compound	symmetry	system	experimental value	method	remark	result
ScInBi2O6	R3, No. 146	-	-	DFT-LDA	-	hole effective mass (harmonic mean over directions) 3.621 m0
titanium(II) bromide (TiBr2)	-	nanosheet	-	r2SCAN meta-GGA	-	hole effective mass (harmonic mean over directions) 2.175 m0
Cs2Sn2Cl3Br3	Pmm2, No. 25	+2.4% biaxial strain in the (001) plane, other dimensions held	-	DFT (PBEsol)	-	hole effective mass (harmonic mean over directions) 0.105 m0; E_strained − E_unstrained 5.545 meV atom⁻¹; average in-plane stress (tensile positive) 0.977 GPa
Au2Al2Se3Te	C2, No. 5	-	-	mBJ	doubtful	hole effective mass (harmonic mean over directions) 0.814 m0
Pb2HfTiO6	P4/mmm, No. 123	-	-	DFT (PBE)	-	hole effective mass (harmonic mean over directions) 0.428 m0
wurtzite gallium monophosphide	P63mc, No. 186	-	GaP (F-43m): hole mass 0.67 m_e (300 K)	r2SCAN+D3(BJ)	-	hole effective mass (harmonic mean over directions) 0.269 m0
MgZn3S4	Cm, No. 8	-	-	PBE+D3	-	hole effective mass (harmonic mean over directions) 0.503 m0
Sc4InB2N7	Cm, No. 8	+1% biaxial strain in the (001) plane, other dimensions held	-	DFT (PBE)	-	hole effective mass (harmonic mean over directions) 0.629 m0; E_strained − E_unstrained 2.115 meV atom⁻¹; average in-plane stress (tensile positive) 3.063 GPa
WMoS4	Pmma	at 3 GPa	-	PBE+D3(BJ)	-	hole effective mass (harmonic mean over directions) 0.597 m0
tetragonal LaVO4	I41/amd	+3% biaxial strain in the (100) plane	-	DFT (PBEsol)	doubtful	hole effective mass (harmonic mean over directions) 1.463 m0
Cs2Pb2Cl3IBr2	Pmm2, No. 25	-1% biaxial strain in the (001) plane	-	DFT (PBEsol)	-	hole effective mass (harmonic mean over directions) 0.211 m0; E_strained − E_unstrained 1.141 meV atom⁻¹; average in-plane stress (tensile positive) -0.469 GPa
Ga2CS	R3m, No. 160	-	-	DFT (PBEsol)	-	hole effective mass (harmonic mean over directions) 0.277 m0
anti-Ruddlesden-Popper Ca4Sb2O	-	-	-	RPBE	-	hole effective mass (harmonic mean over directions) 0.262 m0
MgZnSe2	Cm, No. 8	+1.2% uniaxial strain along [001]	-	DFT (PBE)	-	hole effective mass (harmonic mean over directions) 0.376 m0; E_strained − E_unstrained 0.311 meV atom⁻¹; uniaxial normal stress (compression negative) 0.688 GPa
Zn5S3Se2	Cm, No. 8	+1% uniaxial strain along [001]	-	DFT (PBE)	-	hole effective mass (harmonic mean over directions) 0.308 m0; E_strained − E_unstrained 0.637 meV atom⁻¹; uniaxial normal stress (compression negative) 1.029 GPa
bismuth sulphide (Bi2S3)	-	nanosheet	-	DFT-LDA	-	hole effective mass (harmonic mean over directions) 0.549 m0
BaGaAlTe4	I222, No. 23	-	-	DFT (PBE)	-	hole effective mass (harmonic mean over directions) 0.330 m0
zirconium orthogermanate (ZrGeO4)	C2/m, No. 12	-	-	DFT (PBEsol)	doubtful	hole effective mass (harmonic mean over directions) 2.330 m0
Li2BaTa2O7	I4/mmm, No. 139	+1.5% uniaxial strain along [110], other dimensions held	-	SCAN	-	hole effective mass (harmonic mean over directions) 1.475 m0
Pb2HfSnO6	P4/mmm, No. 123	-	-	DFT (PBE)	-	hole effective mass (harmonic mean over directions) 1.721 m0
AgAuBr2	P3m1	on the lattice of AgAuI2	-	PBE+D3(BJ)	doubtful	hole effective mass (harmonic mean over directions) 4.956 m0
Na3Li3P2	P3m1, No. 156	-	-	RPBE	-	hole effective mass (harmonic mean over directions) 0.479 m0
double perovskite MgBa2TeO6	-	-	-	LDA (VWN)	doubtful	hole effective mass (harmonic mean over directions) 1.266 m0
Sn3GeO8	Cmmm, No. 65	-2% uniaxial strain along [001]	-	DFT (PBE)	-	hole effective mass (harmonic mean over directions) 1.521 m0; E_strained − E_unstrained 4.853 meV atom⁻¹; uniaxial normal stress (compression negative) -6.585 GPa